Calculated properties

MACE-MPA-0 (machine-learned potential) predicts that Ni2SnSb (P-6m2) has a shear modulus (Hill average) of 50.88 GPa, a Young's modulus (Hill average) of 131.4 GPa, an elastic constant C11 of 163.3 GPa, an elastic constant C12 of 91.92 GPa, an elastic constant C13 of 66.90 GPa and an elastic constant C33 of 169.3 GPa.
GGA-PBEsol gives SrBi2ZrO6 (R3) a formation energy of -2.3 eV/atom.
r2SCAN+rVV10 gives Sr₂MnO₃F(100) (P4/nmm, #129) (film thickness 7.6 Å) (remark: not the ground state) a net magnetic moment of 0.6 μB/atom.
GGA-PBEsol gives Ta₂MoN₃(11-20) (P-6m2, #187) (film thickness 8.7 Å) a density of states within about 0.2 eV of the Fermi level of 0.393 states/eV per atom.
PET-OMat-S (machine-learned potential) predicts that neutral cesium on the potassium site (CsK) in CsK₂Au₃Sb₂ (R-3m, #166) (32-atom simulation cell, with respect to the elemental phases) has a formation energy of 0.1 eV.
AM05 gives CaAu₄Al₈Si (P4mm, #99) a density of states within about 0.4 eV of the Fermi level of 0.279 states/eV per atom.
GGA-PBEsol gives CaAg₄P₂(001) (P4₂/mnm, #136) (film thickness 10.2 Å) a surface energy of 0.9 J/m2.
r²SCAN predicts that Ga3Al4As7 (I-4m2) has a lattice constant a of 4.013 Å and a lattice constant c of 39.69 Å.
TM gives Na substituting for Li in LiScIrSb (F-43m) (12.5% Na) a computed widest gap near the Fermi level of 1.030 eV and a computed gap between filled and empty levels of 1.030 eV.
HSE gives a (010) thin film of Pt₂B (~8 Å thick, outermost Pt replaced by Au) a work function of 4.7 eV.
r²SCAN predicts that a (010) thin film of Ru₂PtGa₃ (thickness ≈ 13 Å, indexed as {110} in the underlying cubic cell, Fe substituted for the outermost Ru) has a net magnetic moment of 0.4 μB/atom.
r²SCAN predicts that Pb substituting for In (site 2 of 3) in In5GaSb6 (P1) (1 in 15) has a computed gap between filled and empty levels of 0.000 eV.